{"compound": "CsGaS2", "space_group": "C2", "method": "r²SCAN", "static dielectric constant": 8}
{"compound": "La2O6PbSn", "space_group": "R-3", "method": "GGA-PBEsol", "static dielectric constant": 27}
{"compound": "rhombohedral GaLaO3", "space_group": "R-3c", "system": "uniaxially strained by +1.2% along [1-100]", "method": "r²SCAN", "static dielectric constant": 31, "experimental value": "unstrained GaLaO3 (phase not stated): static permittivity 26 (single crystal, at 500 GHz)"}
{"compound": "NaInS2", "space_group": "R3m", "method": "GGA-PBEsol", "static dielectric constant": 15}
{"compound": "Mg4O8SnZr", "space_group": "P2/m", "method": "SOGGA", "static dielectric constant": 14}
{"compound": "Li2MgSe4Ti", "space_group": "I-4", "method": "GGA-PBEsol", "static dielectric constant": 9}
{"compound": "Cl2HNa3", "space_group": "P-3m1", "method": "r²SCAN", "static dielectric constant": 8}
{"compound": "BaAl2O4", "space_group": "P6322", "method": "r²SCAN", "static dielectric constant": 13}
{"compound": "NaGaSeTe", "space_group": "I212121", "method": "r²SCAN", "static dielectric constant": 9}
{"compound": "Na2Se4SiZn", "space_group": "I-42m", "method": "r2SCAN+D3(BJ)", "static dielectric constant": 12}
{"compound": "NaTaO2", "space_group": "P63/mmc", "method": "GGA-PBEsol", "static dielectric constant": 10}
{"compound": "In2Si2O7", "space_group": "Fd-3m", "method": "r2SCAN+D3(BJ)-ATM", "static dielectric constant": 18}
{"compound": "BeS2Te2Zn3", "space_group": "C2", "method": "r²SCAN", "static dielectric constant": 10}
{"compound": "Li2LaLuTe4", "space_group": "P2/m", "method": "GGA-PBEsol", "remark": "doubtful", "static dielectric constant": 21}
{"compound": "BeMgS4Zn2", "space_group": "P3m1", "method": "r²SCAN", "static dielectric constant": 8}
{"compound": "Al2O4Sr", "space_group": "C2", "system": "-0.75% (010) biaxial strain", "method": "GGA-PBEsol", "static dielectric constant": 12}
{"compound": "Ba3MoO6", "space_group": "C2/m", "method": "GGA-PBEsol", "static dielectric constant": 41}
{"compound": "FLaS", "space_group": "R-3m", "method": "r²SCAN", "static dielectric constant": 14}
{"compound": "H6PdRb2", "space_group": "Fm-3m", "system": "uniaxially strained by +0.8% along [110]", "method": "GGA-PBEsol", "static dielectric constant": 6}
{"compound": "gurimite (Ba3O8V2)", "system": "-1.5% (0001) biaxial strain", "method": "r²SCAN", "static dielectric constant": 17, "experimental value": "unstrained Ba3O8V2 (R-3m): static permittivity 11 (ceramic, microwave frequency, sintered at 1600 C)"}
{"compound": "AlIn2N4Sc", "space_group": "I-4", "method": "GGA-PBEsol", "static dielectric constant": 12}
{"compound": "H2PtSr", "space_group": "R-3m", "method": "GGA-PBEsol", "remark": "doubtful", "static dielectric constant": 15}
{"compound": "ordered BeS0.5Te0.5", "space_group": "I-42d", "system": "+3.6% biaxial strain parallel to (001), zero out-of-plane strain", "method": "GAM", "static dielectric constant": 9}
{"compound": "CaB2Se4", "space_group": "Cccm", "method": "r²SCAN", "static dielectric constant": 10}
{"compound": "Se2TlY", "space_group": "R-3m", "method": "r²SCAN", "static dielectric constant": 22}
{"compound": "Cd2InLiS2Se2", "space_group": "Fmm2", "method": "r²SCAN", "static dielectric constant": 9}
{"compound": "GeO4Ti", "space_group": "I-4m2", "system": "-2.4% (110) biaxial strain", "method": "r²SCAN", "static dielectric constant": 16}
{"compound": "H4InNa", "space_group": "Cmcm", "method": "r²SCAN", "static dielectric constant": 8}
{"compound": "BeMgZn2Te4", "space_group": "P-42m", "method": "r2SCAN+D3(BJ)-ATM", "static dielectric constant": 9}
{"compound": "ZnSiO3", "space_group": "R3c", "method": "r2SCAN+D3(BJ)-ATM", "static dielectric constant": 25}
{"compound": "Al2As3In4P3", "space_group": "P3m1", "method": "GGA-PBEsol", "remark": "doubtful", "static dielectric constant": 13}
{"compound": "Be2Se3Zn", "space_group": "Cc", "method": "r²SCAN", "static dielectric constant": 8}